[harmonic transition-state theory on rev-vdW-DF2] the reaction SiI* → I* + Si* on Mo(321) (remark: this method missed its lab check on barriers; the saddle is mainly another motion than the bond's breaking): log10 of the forward rate constant in s⁻¹ at 200 °C = 11.2, log10 of the forward rate constant in s⁻¹ at 300 °C = 11.4, log10 of the forward rate constant in s⁻¹ at 400 °C = 11.5, log₁₀(k_−1/s⁻¹), reverse step, per site with θ = 1 for each reacting adsorbate, T = 300 °C = -8.4
[LDA] vacancy-compensated Ba-doped Pca2₁ ZrO2, Ba on 3.12% of cation sites and vacancies on 1.56% of O sites, (111) epitaxial film, biaxial strain of +1%, alloy modelled by one Zr31BaO63 SQS, spatially uniform switching where the spacer layers turn polar and the polar layers turn into spacers (remark: the same calculation in r2SCAN+rVV10 missed its lab check; real films switch at far lower fields): intrinsic switching field from the maximum slope of the energy path, forward = 8.3 MV/cm, E_c,int from the path's maximum slope, backward direction = 7.3 MV/cm
[ωB97M-V//r2SCAN+rVV10] hydroxylated anatase TiO2(001), with 4.7 terminal OH per nm², reaction O-H* + O-Ti(OiPr)3* → (O)2Ti(OiPr)2* + iPrOH (later ligand exchange; following O-H* + Ti(OiPr)4 → O-Ti(OiPr)3* + iPrOH; the grafted Ti is bonded to one O and one OH of the surface), 1.28 nm² cell (remark: r2SCAN+rVV10 missed its lab check on barriers): E_a = 0.20 eV, E_a,rev (from adsorbed products) = 0.10 eV, overall barrier height, largest energy difference between any state and a later, higher one, counting desorption = 1.49 eV
[HSEsol] α-Al2O3, point defect Zn_{Al}, lowest-energy structure taken separately for each charge (remark: not checked against measurements): minimum principal component of the elastic dipole tensor, charge state -1, Fermi level at the valence band maximum (positive for expansion) = 2.3 eV, elastic dipole tensor, middle principal component, q = -1, E_F at VBM, positive if the defect expands the lattice = 12.6 eV, elastic dipole tensor, max. principal value (q = -1, E_F at VBM, > 0 for expansion) = 12.6 eV